Computed values

r2SCAN gives NaErWMoO$_{8}$ (space group I$\bar{4}$, #82) (remark: 4f levels left out) a calculated minimum direct energy gap of 3.68 eV, a calculated SOC-corrected band gap of 3.63 eV and a calculated lowest direct energy gap with spin–orbit effects of 3.66 eV.
r2SCAN predicts that Sr$_{2}$Pt$_{3}$AlSi$_{4}$ (space group P$\bar{4}$m2, #115) has an Al quadrupolar coupling constant C$_{Q}$ (absolute value) of 6.72 MHz and a highest ν$_{NQR}$(Al) of 2.02 MHz.